DFT results

According to GGA-PBEsol, Li2GeTe3 in Imm2 has a volume of 29.5 Å³ per atom.

At the PBEsol+SOC level, CsSnH in P21/m shows a hole mass (harmonic mean over directions) of 1.111 m_e, a shear modulus (Hill average) of 5.86 GPa, a Young's modulus (Hill average) of 15.10 GPa, a Poisson's ratio (Hill average) of 0.289 and a longitudinal speed of sound in a polycrystal of 2.136 km/s.

According to vdW-DF-cx, In3Al2Sb2As3 in R3m (uniaxially strained by +2% along [1-100], zero transverse strain) has a calculated band gap of 0.00 eV.

At the HSE level, ZrAuZn2 in Fm-3m shows an elastic constant C44 of 54.03 GPa, a Poisson's ratio (Hill average) of 0.349, a longitudinal speed of sound in a polycrystal of 4.136 km/s, a transverse speed of sound in a polycrystal of 1.994 km/s and an elastic Debye temperature of 261.3 K.

According to GGA-PBEsol, BaCa2ZnO4 in Cmmm has a bulk modulus of 99 GPa.

According to vdW-DF3-opt1, Ca2AuGa in Fm-3m has a lowest optical phonon at the zone centre (negative if imaginary) of 71.53 cm⁻¹.

According to HSE, InAl2P2Sb in Imm2 has a volume of 24.8 Å³ per atom.

At the GGA-PBEsol level, Hf2ZrRh in P4/mmm shows a volume of 19.2 Å³ per atom.

At the CHGNet 0.3.0 (machine-learned potential) level, WAs2 in C2/m ((001) plane strained biaxially by -1%) shows an energy relative to the unstrained cell of 1.240 meV/atom and a mean in-plane stress, positive in tension of -1.112 GPa.

According to HSE, MgIn2SnAs4 in I-42m ((001) plane strained biaxially by +1%) has a lowest optical phonon at the zone centre (negative if imaginary) of 63.44 cm⁻¹.

At the rVV10 level, Lu2PbI2 in R-3m (-2.25% biaxial strain in the (0001) plane) shows a density of states within about 0.2 eV of the Fermi level of 0.235 states/eV per atom, an energy relative to the unstrained cell of 7.074 meV/atom and a mean in-plane stress, positive in tension of -1.354 GPa.

At the r²SCAN level, La2AgF8 in C2/m shows a lowest optical phonon at the zone centre (negative if imaginary) of 40.45 cm⁻¹.